[r²SCAN+rVV10] triclinic PdSe6Br2 (P-1): lowest ω_opt(Γ) (< 0 if imaginary) = 51.16 cm-1